First-principles data

formula	system	method	remark	reactive adsorption energy from the gas (negative if exothermic) [eV]
SiHCl<sub>3</sub>/C54-TiSi<sub>2</sub>(001) adsorption system with a bare substrate	coverage 0.64 per nm², reacted: split into SiHCl2 (on Si and Ti) and Cl (on Ti), 1 Si-Cl bond opened	r2SCAN+rVV10	not checked against measurements; the thin slab distorts; the surface is metastable, as it has a lower form; other products may be lower	-2.59
RuO<sub>4</sub> on Si(100)-(2×1) with each dimer atom capped by a single Cl	coverage 0.85 per nm², reacted: split into Ru (on Si) and 4 × O (on Si), 4 Ru-O bonds opened	ωB97M-V//r2SCAN+rVV10	not checked against measurements; other products may be lower	-10.22
HF(ads) on surface-fluorinated wurtzite-structure ZnO(10-10) with 11.9 F per 100 Å²	coverage 0.75 per nm², reacted: split into F (on Zn) and H (on O), 1 F-H bond opened	rev-vdW-DF2//r2SCAN+rVV10	not checked against measurements; the surface is metastable, as it has a lower form; other products may be lower	-0.89
SiH<sub>2</sub>I<sub>2</sub> precursor or reactant on an unpassivated α-Al<sub>2</sub>O<sub>3</sub>(0001) surface	coverage 0.73 per nm², reacted: split into SiH (on O), H (on Al) and 2 × I (on Al), 1 Si-H and 2 I-Si bonds opened	RPBE-D3//r2SCAN+rVV10	not checked against measurements; other products may be lower	-5.10